Calculated properties

With r²SCAN+rVV10, we obtain for layered hexagonal phase of AlN with an yttrium cation fraction of 16.7%, constrained to stay flat (film constrained in plane to the (0001) net of the wurtzite phase, equibiaxial strain -2%, alloy modeled by one Al₄₀Y₈N₄₈ SQS) (remark: not checked against measurements) a unit-cell parameter a of 3.159 angstrom and a c-axis length of 4.912 angstrom.
With r²SCAN+rVV10, we obtain for a 2-atom W cluster on θ-TaN(0001), with a full layer of NH in the places of the next N (lowest form found, unreacted with the surface) (remark: this method missed its lab check; rests on an intact structure that is metastable against reacting with the surface; the program warned about an electronic state; the slab's magnetism may be an artefact; an idealized termination) a per-atom dissociation energy of the supported cluster into isolated adatoms of 0.20 eV, a ΔE for detaching one adatom to infinite separation on the surface of 0.40 eV, a per-atom energy with the bulk metal as zero of 3.79 eV and a mean adsorption energy per atom relative to free atoms (positive = exothermic) of 4.56 eV.
Calculations on the band of the O-H stretch of OH bonded to Si (one mode per cell) at the reacting site after the step O-H* + MoOCl4 → O-MoOCl3* + HCl on α-cristobalite SiO2(101) with 4.9 single silanols per nm² (1.6 nm² cell) with GGA-PBEsol (remark: such values missed their lab check in r2SCAN+rVV10; the product may have lower forms) yield a harmonic vibrational wavenumber ν̃ of 3701 cm-1.
Calculations on Mo(111) slab with an AlF adsorbate layer (simulation cell of 1.2 nm² in the surface plane) with optB88-vdW//rev-vdW-DF2 (remark: not checked against measurements) yield a mean adsorption energy per adsorbate at 0.8 per nm² (negative values mean binding) of -2.97 eV, a mean adsorption energy per adsorbate at 3.3 per nm² (negative values mean binding) of -3.03 eV, a mean adsorption energy per adsorbate at 5.8 per nm² (negative values mean binding) of -2.97 eV, a mean adsorption energy per adsorbate at 7.5 per nm² (negative values mean binding) of -2.95 eV, a mean adsorption energy per adsorbate at 9.2 per nm² (negative values mean binding) of -2.88 eV and a mean adsorption energy per adsorbate at 11.6 per nm² (negative values mean binding) of -2.83 eV.
With GGA-PBEsol, we obtain for the asymmetric 40.5° grain boundary (5 -14 3)/(-5 -13 6) (Σ23) in fluorite CoSi2 (remark: not checked against measurements; a lower structure may exist; may depend on the cell's size) a grain boundary energy (γgb) of 1.33 J m-2.
With r²SCAN-D4//ωB97X-D3(BJ), we obtain for gaseous TiOI (name: iodooxotitanium) (remark: not checked against measurements; not a one-electron transition, so may not be a spectrum's first strong band; probably a little low, as the bonds to iodine come out too short) an EA (vertical) of 1.56 eV.
Calculations on an O atom (neighbours Zn at 1.93 Å (which has 4 O), Zn at 1.97 Å (5 O), Zn at 2.03 Å (4 O), Zn at 2.03 Å (5 O)) in amorphous InGaZnO₄ generated with a cooling rate of 270 K/ps (defect-free melt-quenched model 3, after rearrangement to a lower-energy configuration, 1 eV broadening, energies calibrated against the measured peak of ZnO) with LAK with a full core hole on r²SCAN geometries (remark: not checked against measurements; a learned potential made the glass) yield a X-ray absorption cross section at the single peak of the oxygen K edge of 1.56 Mb.
With rev-vdW-DF2 on r²SCAN+rVV10 geometries, we obtain for single Ni atom on freestanding graphene with a H-terminated four-atom hole (one C and its three neighbours), one H on each of 6 rim atoms (remark: not checked against measurements; leaving the opening costs more) an energy barrier for passing through the monolayer from the landing site of 0.54 eV.